Relaxed structures from a DFT study of Bi on As's site at the As core of the perfect 60° dislocation in GaAs (F-43m)

They can include metastable forms and reference structures, such as a clean host or a free molecule. Learned potentials proposed many of the starting structures, and made any amorphous part.

The defect in the dipole's cell (As287BiGa288), relaxed in r2SCAN:
576
Lattice="18.9511 -19.7375 -0.8986 22.6495 19.7375 0.508 0 0 16.0337" pbc="T T T"
As 24.829 -0.432 -0.231
As 23.02 -3.709 0.011
Ga 18.346 -2.879 -0.002
Ga 25.325 -2.87 0.013
Ga 23.184 -6.172 0.14
As 16.111 -3.756 0.091
As 20.641 -16.861 0.211
Ga 23.022 -16.027 0.206
As 23.191 -13.56 0.235
Ga 25.555 -12.767 0.249
As 25.608 -10.276 0.229
Ga 20.93 -9.453 0.222
As 20.878 -6.993 0.163
As 27.959 -6.921 0.204
Ga 16.274 -6.197 0.226
As 30.336 -3.435 0.187
Ga 16.123 -16.036 0.269
As 16.278 -13.582 0.328
Ga 18.582 -12.741 0.266
As 18.626 -10.286 0.268
Ga 27.954 -9.441 0.268
Ga 30.299 -5.992 0.27
Ga 14.073 -9.483 0.387
As 14.018 -7.062 0.392
As 11.787 -10.286 0.513
Ga 11.676 -3.114 0.452
Ga 32.873 -2.737 0.494
Ga 9.463 -6.373 0.623
Bi 11.162 -0.499 0.558
As 7.153 -7.057 0.726
As 9.461 -3.992 0.742
As 40.414 -0.437 0.666
As 33.497 -0.316 0.739
Ga 35.908 0.447 0.695
As 36.46 2.869 0.839
Ga 5.148 -2.869 0.878
Ga 32.14 3.973 1.008
Ga 34.446 7.046 0.962
As 5.632 -0.445 1.089
Ga 8.025 0.329 1.069
Ga 1.183 0.442 1.05
As 8.809 2.731 1.134
As 29.903 3.115 1.143
As 32.133 6.361 1.061
Ga 11.372 3.443 1.249
As 11.319 6 1.243
Ga 27.562 7.075 1.24
Ga 29.811 10.276 1.165
Ga 13.655 6.928 1.322
As 13.658 9.449 1.273
As 27.52 9.493 1.257
Ga 16.003 10.274 1.347
Ga 25.324 13.585 1.342
Ga 25.448 3.743 1.41
As 18.411 6.158 1.404
As 25.315 6.188 1.351
Ga 20.716 6.985 1.401
As 20.67 9.446 1.375
Ga 22.973 10.281 1.351
As 23.021 12.737 1.381
As 16.062 12.762 1.353
Ga 18.422 13.558 1.397
As 25.484 16.036 1.423
As 16.265 2.841 1.457
As 23.214 2.86 1.501
Ga 18.564 3.692 1.489
As 18.615 16.022 1.459
Ga 20.988 16.864 1.467
As 14.492 -0.534 1.552
As 21.372 -0.441 1.749
Ga 16.713 0.392 1.682
Ga 23.626 0.422 1.73
As 28.276 -0.357 1.769
As 19.527 -3.717 2.025
Ga 21.801 -2.882 1.986
As 26.607 -3.657 2.061
Ga 14.947 -2.925 2.078
Ga 28.95 -2.77 2.119
Ga 30.268 0.908 2.064
Ga 19.535 -16.023 2.224
Ga 22.041 -12.735 2.24
As 22.095 -10.269 2.228
Ga 24.425 -9.454 2.223
As 17.426 -7.015 2.23
As 24.391 -6.978 2.16
Ga 19.703 -6.172 2.159
Ga 26.718 -6.137 2.184
As 17.199 -16.884 2.26
As 19.711 -13.564 2.263
Ga 15.184 -12.73 2.346
As 29.119 -10.32 2.29
Ga 17.487 -9.461 2.278
As 31.475 -6.886 2.305
As 15.203 -10.296 2.377
Ga 12.888 -6.296 2.43
As 12.782 -3.892 2.435
Ga 10.64 -9.518 2.541
Ga 33.852 -6.121 2.453
As 34.01 -3.636 2.505
As 10.615 -7.12 2.598
Ga 36.445 -2.861 2.57
As 36.962 -0.431 2.688
Ga 39.343 0.422 2.679
Ga 6.069 -6.212 2.756
Ga 8.452 -3.107 2.794
Ga 32.568 0.734 2.787
As 6.149 -3.781 2.855
Ga 35.463 3.792 2.863
As 35.541 6.214 2.944
As 33.172 3.088 2.981
As 8.997 -0.728 3.11
As 2.24 -0.415 3.056
Ga 4.608 0.442 3.096
As 5.197 2.862 3.109
Ga 7.649 3.619 3.133
Ga 30.998 7.117 3.089
As 30.966 9.518 3.147
Ga 28.762 3.908 3.165
As 7.761 6.111 3.159
As 28.719 6.314 3.227
Ga 10.141 6.887 3.227
As 12.674 2.704 3.303
As 14.881 6.124 3.349
As 24.113 9.456 3.347
Ga 12.487 10.32 3.256
Ga 26.393 10.305 3.279
As 26.421 12.74 3.329
Ga 13.165 0.236 3.436
As 26.6 2.915 3.42
Ga 14.996 3.638 3.416
As 21.886 6.161 3.41
Ga 17.209 6.967 3.394
Ga 24.164 7.008 3.36
As 17.179 9.445 3.359
Ga 19.508 10.264 3.379
As 19.568 12.729 3.398
Ga 21.896 13.563 3.395
Ga 24.419 16.887 3.445
As 19.773 2.859 3.518
Ga 22.045 3.706 3.49
As 22.086 16.021 3.463
As 17.923 -0.447 3.729
Ga 20.177 0.413 3.718
Ga 27.047 0.499 3.721
As 24.828 -0.433 3.778
As 23.021 -3.709 4.02
Ga 18.348 -2.883 4.011
Ga 25.325 -2.87 4.021
Ga 23.184 -6.173 4.148
As 16.111 -3.755 4.1
As 20.641 -16.86 4.22
Ga 23.022 -16.025 4.217
As 23.19 -13.558 4.244
As 25.608 -10.276 4.237
Ga 20.93 -9.453 4.23
As 20.878 -6.993 4.171
As 27.959 -6.921 4.212
Ga 16.275 -6.196 4.236
As 30.336 -3.435 4.195
Ga 16.122 -16.035 4.278
As 16.277 -13.581 4.337
Ga 25.555 -12.767 4.258
Ga 18.581 -12.741 4.275
As 18.626 -10.285 4.277
Ga 27.954 -9.441 4.275
Ga 30.299 -5.992 4.278
Ga 14.077 -9.492 4.404
As 14.025 -7.075 4.417
Ga 11.641 -3.023 4.428
As 11.126 -0.647 4.382
As 11.787 -10.287 4.522
Ga 32.872 -2.737 4.502
Ga 9.476 -6.372 4.632
As 7.162 -7.049 4.735
As 40.41 -0.437 4.677
As 33.496 -0.316 4.747
Ga 35.906 0.448 4.702
As 9.467 -3.99 4.757
As 36.46 2.87 4.847
Ga 5.164 -2.858 4.887
Ga 32.14 3.972 5.017
Ga 34.446 7.046 4.971
As 5.693 -0.439 5.087
Ga 8.118 0.339 5.102
Ga 1.177 0.443 5.065
As 8.818 2.746 5.146
As 32.133 6.361 5.07
As 29.904 3.114 5.151
Ga 27.564 7.078 5.249
Ga 29.815 10.281 5.174
Ga 11.359 3.45 5.268
As 11.316 6.001 5.253
Ga 13.652 6.922 5.33
As 13.657 9.444 5.28
As 27.523 9.497 5.266
Ga 25.449 3.745 5.419
As 18.407 6.152 5.412
As 25.317 6.189 5.36
Ga 20.713 6.982 5.409
As 20.669 9.444 5.383
Ga 16.001 10.271 5.355
Ga 22.973 10.281 5.359
As 23.024 12.738 5.389
As 16.061 12.76 5.361
Ga 18.42 13.557 5.405
Ga 25.328 13.588 5.35
As 25.497 16.04 5.431
As 16.256 2.833 5.465
As 23.216 2.861 5.51
Ga 18.559 3.685 5.496
As 18.613 16.021 5.468
Ga 20.986 16.863 5.477
As 14.447 -0.55 5.556
Ga 16.679 0.385 5.671
Ga 23.629 0.422 5.741
As 21.376 -0.442 5.76
As 28.279 -0.357 5.776
As 19.528 -3.719 6.036
Ga 21.803 -2.883 5.996
As 26.608 -3.657 6.069
Ga 14.935 -2.937 6.083
Ga 28.95 -2.77 6.127
Ga 30.27 0.908 6.072
Ga 19.534 -16.021 6.232
Ga 22.04 -12.733 6.248
As 22.095 -10.268 6.236
Ga 24.425 -9.453 6.231
As 17.427 -7.015 6.24
As 24.392 -6.978 6.168
Ga 19.705 -6.173 6.17
Ga 26.718 -6.137 6.192
As 17.197 -16.883 6.268
As 19.71 -13.563 6.271
As 29.119 -10.318 6.299
Ga 17.488 -9.461 6.287
As 31.475 -6.887 6.313
Ga 15.185 -12.733 6.358
As 15.205 -10.3 6.392
Ga 12.872 -6.264 6.426
As 12.748 -3.85 6.415
Ga 10.642 -9.519 6.55
Ga 33.851 -6.122 6.461
As 34.009 -3.637 6.513
As 10.614 -7.121 6.611
Ga 36.443 -2.862 6.578
As 36.957 -0.431 6.696
Ga 39.336 0.423 6.687
Ga 6.074 -6.207 6.764
Ga 8.458 -3.097 6.805
Ga 32.569 0.734 6.796
As 6.155 -3.775 6.866
Ga 35.463 3.792 6.872
As 33.172 3.088 6.99
As 35.541 6.214 6.953
As 9.041 -0.729 7.115
As 2.257 -0.415 7.057
Ga 4.638 0.436 7.09
As 5.202 2.863 7.116
Ga 7.651 3.621 7.146
Ga 30.999 7.119 7.097
Ga 28.764 3.909 7.173
As 7.76 6.113 7.168
As 28.721 6.315 7.235
Ga 10.139 6.889 7.237
As 30.967 9.52 7.155
As 12.669 2.705 7.31
Ga 12.487 10.318 7.263
Ga 26.394 10.308 7.287
As 26.425 12.743 7.337
Ga 13.146 0.235 7.434
As 26.602 2.915 7.428
Ga 14.99 3.635 7.426
As 14.88 6.122 7.359
As 21.885 6.16 7.418
Ga 17.208 6.965 7.403
Ga 24.163 7.008 7.368
As 17.179 9.443 7.368
As 24.113 9.457 7.355
Ga 19.508 10.264 7.387
As 19.568 12.729 7.406
Ga 21.897 13.564 7.403
Ga 24.425 16.889 7.45
As 19.77 2.857 7.525
Ga 22.044 3.704 7.498
As 22.09 16.022 7.469
As 17.902 -0.447 7.724
Ga 20.163 0.41 7.717
Ga 27.052 0.5 7.729
As 24.835 -0.433 7.784
As 23.023 -3.71 8.028
Ga 18.339 -2.881 8.015
Ga 25.327 -2.87 8.03
As 16.103 -3.756 8.107
As 20.641 -16.86 8.226
Ga 23.022 -16.024 8.223
As 25.608 -10.273 8.245
Ga 20.932 -9.454 8.24
As 20.881 -6.994 8.18
As 27.959 -6.92 8.22
Ga 16.271 -6.196 8.243
Ga 23.186 -6.173 8.157
As 30.336 -3.434 8.203
Ga 16.123 -16.037 8.287
As 16.279 -13.584 8.347
As 23.19 -13.557 8.251
Ga 25.554 -12.764 8.266
Ga 18.582 -12.741 8.284
As 18.628 -10.286 8.285
Ga 27.954 -9.439 8.283
Ga 30.299 -5.991 8.286
Ga 14.071 -9.478 8.407
As 14.013 -7.054 8.414
Ga 11.645 -3.016 8.443
As 11.138 -0.64 8.404
As 11.787 -10.285 8.532
Ga 32.872 -2.737 8.51
Ga 9.475 -6.366 8.643
As 7.162 -7.047 8.744
As 40.41 -0.436 8.679
Ga 35.905 0.448 8.712
As 9.469 -3.983 8.769
As 33.496 -0.316 8.756
Ga 5.165 -2.855 8.896
As 36.46 2.869 8.856
Ga 32.14 3.973 9.026
Ga 34.447 7.047 8.98
As 5.7 -0.439 9.093
Ga 8.131 0.33 9.098
Ga 1.177 0.443 9.06
As 32.134 6.362 9.078
As 8.82 2.744 9.154
As 29.904 3.115 9.16
Ga 29.816 10.284 9.182
Ga 11.356 3.452 9.275
As 11.316 6.003 9.262
Ga 13.652 6.923 9.339
Ga 27.565 7.079 9.257
As 13.657 9.445 9.288
As 27.524 9.498 9.274
Ga 25.45 3.745 9.426
As 18.408 6.152 9.421
As 25.317 6.19 9.368
Ga 20.714 6.983 9.417
As 20.67 9.444 9.391
Ga 16.001 10.271 9.363
Ga 22.974 10.282 9.367
As 23.026 12.738 9.397
As 16.061 12.76 9.369
Ga 18.42 13.557 9.412
Ga 25.33 13.589 9.358
As 25.498 16.041 9.438
As 16.258 2.835 9.474
As 23.217 2.861 9.517
Ga 18.56 3.686 9.504
As 18.614 16.021 9.474
Ga 20.987 16.863 9.482
As 14.449 -0.544 9.553
Ga 16.679 0.386 9.68
Ga 23.632 0.423 9.742
As 21.38 -0.442 9.756
As 28.278 -0.356 9.787
As 19.527 -3.719 10.039
Ga 21.802 -2.883 10.001
As 26.608 -3.657 10.079
Ga 14.933 -2.93 10.092
Ga 28.951 -2.769 10.137
Ga 30.269 0.909 10.084
Ga 19.535 -16.023 10.239
As 22.096 -10.269 10.246
Ga 24.426 -9.454 10.24
As 17.427 -7.016 10.245
As 24.393 -6.978 10.178
Ga 19.705 -6.173 10.175
Ga 26.719 -6.137 10.201
As 17.199 -16.885 10.277
As 19.712 -13.565 10.28
Ga 22.042 -12.735 10.258
As 29.119 -10.315 10.306
Ga 17.488 -9.461 10.294
As 31.475 -6.885 10.321
Ga 15.184 -12.73 10.364
As 15.203 -10.296 10.393
Ga 12.871 -6.258 10.436
As 12.747 -3.843 10.432
Ga 33.852 -6.12 10.468
As 34.01 -3.635 10.521
Ga 10.641 -9.516 10.559
As 10.614 -7.117 10.621
Ga 36.445 -2.861 10.585
As 36.961 -0.431 10.704
Ga 39.342 0.421 10.694
Ga 6.074 -6.204 10.773
Ga 8.46 -3.088 10.817
Ga 32.569 0.734 10.805
As 6.157 -3.773 10.874
Ga 35.464 3.792 10.88
As 33.173 3.088 10.998
As 35.542 6.214 10.962
As 9.043 -0.72 11.128
As 2.243 -0.415 11.056
Ga 4.612 0.44 11.079
As 5.2 2.863 11.121
Ga 30.999 7.12 11.105
Ga 7.652 3.624 11.153
Ga 28.763 3.909 11.181
As 7.759 6.115 11.175
As 28.72 6.315 11.243
Ga 10.138 6.895 11.243
As 30.967 9.521 11.164
As 12.672 2.708 11.312
Ga 12.487 10.322 11.271
Ga 26.395 10.309 11.295
As 26.425 12.744 11.345
Ga 13.133 0.233 11.425
As 26.601 2.916 11.437
Ga 14.995 3.636 11.435
As 14.882 6.123 11.367
As 21.888 6.163 11.426
Ga 17.209 6.967 11.411
Ga 24.165 7.01 11.376
As 17.18 9.445 11.376
As 24.115 9.459 11.363
Ga 19.508 10.264 11.395
As 19.568 12.73 11.413
Ga 21.896 13.564 11.41
As 19.776 2.859 11.532
Ga 22.047 3.707 11.505
As 22.087 16.022 11.476
Ga 24.421 16.888 11.455
As 17.933 -0.446 11.716
Ga 20.185 0.413 11.717
Ga 27.047 0.5 11.738
As 24.829 -0.432 11.793
As 23.021 -3.709 12.036
Ga 18.345 -2.882 12.021
Ga 25.325 -2.869 12.038
As 16.108 -3.757 12.111
As 20.642 -16.861 12.235
Ga 23.023 -16.027 12.23
Ga 20.931 -9.453 12.248
As 20.878 -6.993 12.188
As 27.959 -6.92 12.23
Ga 16.275 -6.196 12.248
Ga 23.184 -6.172 12.165
As 30.337 -3.434 12.213
Ga 16.123 -16.036 12.294
As 23.191 -13.56 12.261
Ga 25.555 -12.766 12.275
Ga 18.582 -12.742 12.292
As 18.627 -10.286 12.293
As 25.609 -10.275 12.255
Ga 27.954 -9.44 12.293
Ga 30.3 -5.991 12.295
As 16.278 -13.582 12.353
Ga 14.073 -9.482 12.412
As 14.018 -7.061 12.415
As 11.134 -0.626 12.438
As 11.787 -10.286 12.539
Ga 11.636 -3.004 12.459
Ga 32.873 -2.737 12.519
Ga 9.474 -6.362 12.653
As 40.413 -0.437 12.689
Ga 35.908 0.447 12.72
As 7.161 -7.047 12.753
As 9.463 -3.979 12.783
As 33.498 -0.316 12.764
Ga 5.157 -2.86 12.902
As 36.46 2.869 12.864
Ga 32.14 3.973 13.034
Ga 34.446 7.047 12.987
As 5.656 -0.436 13.081
Ga 8.059 0.34 13.076
Ga 1.181 0.442 13.071
As 32.133 6.361 13.086
As 8.816 2.741 13.159
As 29.904 3.114 13.168
Ga 29.815 10.284 13.19
Ga 11.365 3.465 13.274
As 11.316 6.012 13.267
Ga 13.656 6.931 13.345
Ga 27.564 7.079 13.265
As 13.658 9.451 13.295
As 27.523 9.498 13.283
Ga 25.449 3.745 13.435
As 18.412 6.158 13.429
As 25.317 6.19 13.376
Ga 20.717 6.986 13.425
As 20.671 9.447 13.399
Ga 16.003 10.276 13.37
Ga 22.974 10.283 13.375
As 23.023 12.738 13.405
As 16.062 12.763 13.377
Ga 18.422 13.559 13.421
Ga 25.326 13.589 13.365
As 25.491 16.04 13.444
As 14.519 -0.552 13.504
As 16.268 2.839 13.48
As 23.215 2.862 13.526
Ga 18.567 3.692 13.51
As 18.614 16.022 13.483
Ga 20.988 16.864 13.491
Ga 16.729 0.392 13.671
As 21.374 -0.44 13.771
As 28.277 -0.356 13.795
Ga 23.627 0.423 13.755
As 19.527 -3.717 14.049
Ga 21.801 -2.881 14.01
As 26.607 -3.656 14.087
Ga 14.947 -2.933 14.103
Ga 28.95 -2.769 14.145
Ga 30.269 0.908 14.091
Ga 19.536 -16.023 14.248
Ga 24.425 -9.454 14.249
As 24.392 -6.978 14.186
Ga 19.703 -6.172 14.184
Ga 26.718 -6.137 14.21
As 17.199 -16.884 14.285
As 19.711 -13.565 14.288
Ga 22.041 -12.735 14.266
As 22.095 -10.269 14.254
As 29.119 -10.318 14.316
Ga 17.487 -9.46 14.302
As 17.426 -7.014 14.254
As 31.475 -6.886 14.33
Ga 15.184 -12.73 14.372
As 15.203 -10.297 14.401
Ga 12.877 -6.269 14.436
As 12.761 -3.856 14.425
Ga 33.852 -6.121 14.478
As 34.011 -3.636 14.53
Ga 10.641 -9.516 14.566
As 10.615 -7.118 14.627
Ga 36.446 -2.861 14.594
As 36.962 -0.431 14.713
Ga 39.343 0.421 14.704
Ga 6.062 -6.215 14.78
Ga 8.431 -3.088 14.823
Ga 32.569 0.734 14.813
As 6.137 -3.788 14.883
Ga 35.464 3.792 14.888
As 33.172 3.088 15.006
As 35.541 6.214 14.97
As 8.899 -0.713 15.09
As 2.247 -0.415 15.071
Ga 4.62 0.438 15.096
As 5.199 2.861 15.131
Ga 30.998 7.119 15.114
Ga 7.65 3.618 15.158
Ga 28.763 3.908 15.189
As 7.761 6.111 15.185
As 30.966 9.52 15.172
As 12.719 2.765 15.304
As 28.72 6.315 15.252
Ga 10.14 6.89 15.254
Ga 12.488 10.32 15.28
Ga 26.391 10.303 15.303
Ga 13.31 0.315 15.368
As 26.6 2.916 15.445
Ga 15.027 3.682 15.44
As 14.899 6.157 15.374
As 21.885 6.161 15.435
Ga 17.223 6.987 15.419
Ga 24.163 7.007 15.385
As 17.187 9.459 15.384
As 24.111 9.455 15.372
Ga 19.515 10.273 15.404
As 19.571 12.736 15.422
As 26.415 12.737 15.353
Ga 21.899 13.567 15.419
As 19.772 2.859 15.542
Ga 22.044 3.705 15.515
As 22.088 16.024 15.485
Ga 24.422 16.888 15.465
As 17.914 -0.444 15.744
Ga 20.171 0.412 15.736
Ga 27.047 0.5 15.746
